## CrCo<sub>2</sub>Ir (space group Cmcm, #63)
DFT (r2SCAN) results
ρλ product along the least favorable axis: 14.4 ×10⁻¹⁶ Ω m²
current spin polarization: -11 %

## SrLaAuZn (space group P4mm, #99)
DFT (r2SCAN) results
ρλ product along the least favorable axis: 40.0 ×10⁻¹⁶ Ω m²

## Sc<sub>2</sub>GeTe (space group P6<sub>3</sub>/mmc, #194)
DFT (r2SCAN) results
ρλ product along the least favorable axis: 81.2 ×10⁻¹⁶ Ω m²

## Zr3Nb2Ge3 (space group P63/mcm)
DFT (r2SCAN) results
ρλ product along the least favorable axis: 30.4 ×10⁻¹⁶ Ω m²

## Hf<sub>4</sub>TaRu<sub>5</sub> (space group P4/mmm, #123)
DFT (r2SCAN) results
ρλ product along the least favorable axis: 31.9 ×10⁻¹⁶ Ω m²

## Y<sub>3</sub>RhPt<sub>2</sub>ZnIn<sub>2</sub> (space group Amm2, #38)
DFT (r2SCAN) results
ρλ product along the least favorable axis: 21.1 ×10⁻¹⁶ Ω m²

## Lu2ReC2 (space group Pnma)
DFT (r2SCAN) results
ρλ product along the least favorable axis: 33.0 ×10⁻¹⁶ Ω m²

## Sc4Cu3Ga (space group R-3m)
DFT (r2SCAN) results
ρλ product along the least favorable axis: 11.4 ×10⁻¹⁶ Ω m²

## Au<sub>3</sub>AlSn (space group C2/m, #12)
DFT (r2SCAN) results
ρλ product along the least favorable axis: 18.0 ×10⁻¹⁶ Ω m²

## TiFeSi (space group Pnma, #62)
DFT (r2SCAN) results
ρλ product along the least favorable axis: 52.6 ×10⁻¹⁶ Ω m²
current spin polarization: -37 %

## Sc<sub>2</sub>Hf<sub>4</sub>Ga<sub>3</sub>N<sub>3</sub> (space group C2/c, #15)
DFT (r2SCAN) results
ρλ product along the least favorable axis: 49.2 ×10⁻¹⁶ Ω m²

## YPdIn<sub>4</sub> (space group Cmcm, #63)
DFT (r2SCAN) results
ρλ product along the least favorable axis: 38.4 ×10⁻¹⁶ Ω m²

## TiNbRu<sub>2</sub> (space group P4/mmm, #123)
DFT (r2SCAN) results
ρλ product along the least favorable axis: 14.2 ×10⁻¹⁶ Ω m²

## Mg<sub>8</sub>AuAl<sub>2</sub> (space group Immm, #71)
DFT (r2SCAN) results
ρλ product along the least favorable axis: 16.3 ×10⁻¹⁶ Ω m²

## Ag<sub>3</sub>ZnGa<sub>12</sub> (space group P4/mmm, #123)
DFT (r2SCAN) results
ρλ product along the least favorable axis: 8.51 ×10⁻¹⁶ Ω m²

## Hf2Zn3Ga3 (space group Pmmm)
DFT (r2SCAN) results
ρλ product along the least favorable axis: 17.7 ×10⁻¹⁶ Ω m²

## Hf<sub>2</sub>CuAu (space group P4mm, #99)
DFT (r2SCAN) results
ρλ product along the least favorable axis: 19.3 ×10⁻¹⁶ Ω m²

## LaRh6In5 (space group Cmmm)
DFT (r2SCAN) results
ρλ product along the least favorable axis: 30.6 ×10⁻¹⁶ Ω m²

## Ca<sub>2</sub>Ir<sub>4</sub>ZnP<sub>3</sub> (space group P-4m2, #115)
DFT (r2SCAN) results
ρλ product along the least favorable axis: 35.0 ×10⁻¹⁶ Ω m²

## Ba<sub>2</sub>NiSi<sub>3</sub> (space group Fmmm, #69)
DFT (r2SCAN) results
ρλ product along the least favorable axis: 64.5 ×10⁻¹⁶ Ω m²

## Ba2Ag3InGa4 (space group P-4m2)
DFT (r2SCAN) results
ρλ product along the least favorable axis: 36.7 ×10⁻¹⁶ Ω m²

## Ag<sub>2</sub>Pd<sub>3</sub>Te<sub>8</sub> (space group C2/m, #12)
r2SCAN+rVV10 results
ρλ product along the least favorable axis: 39.3 ×10⁻¹⁶ Ω m²

## YMg2Pd4In (space group R-3m)
DFT (r2SCAN) results
ρλ product along the least favorable axis: 14.0 ×10⁻¹⁶ Ω m²

## La<sub>2</sub>Pt<sub>6</sub>GaB (space group I4mm, #107)
DFT (r2SCAN) results
ρλ product along the least favorable axis: 32.2 ×10⁻¹⁶ Ω m²

## Mn<sub>2</sub>NiSn<sub>3</sub> (space group Cmmm, #65)
DFT (r2SCAN) results
ρλ product along the least favorable axis: 38.8 ×10⁻¹⁶ Ω m²

## MgZr<sub>5</sub>Al<sub>3</sub> (space group P6<sub>3</sub>/mcm, #193)
DFT (r2SCAN) results
ρλ product along the least favorable axis: 32.3 ×10⁻¹⁶ Ω m²

## Pt<sub>5</sub>Al (space group Cmmm, #65)
DFT (r2SCAN) results
ρλ product along the least favorable axis: 13.5 ×10⁻¹⁶ Ω m²

## CsCu4S3 (space group P4/mmm)
DFT (r2SCAN) results
ρλ product along the least favorable axis: 245 ×10⁻¹⁶ Ω m²

## Sr2Pd9Al16 (space group Immm)
DFT (r2SCAN) results
ρλ product along the least favorable axis: 50.2 ×10⁻¹⁶ Ω m²

## Y<sub>2</sub>Co<sub>5</sub>Ni<sub>12</sub> (space group R-3m, #166)
DFT (r2SCAN) results
ρλ product along the least favorable axis: 15.6 ×10⁻¹⁶ Ω m²
current spin polarization: 72 %

## Zr<sub>2</sub>GaSn (space group P2<sub>1</sub>/m, #11)
DFT (r2SCAN) results
ρλ product along the least favorable axis: 39.7 ×10⁻¹⁶ Ω m²

## Ca<sub>5</sub>Bi<sub>3</sub>O<sub>12</sub> (space group P-62m, #189)
DFT (r2SCAN) results
ρλ product along the least favorable axis: 83.2 ×10⁻¹⁶ Ω m²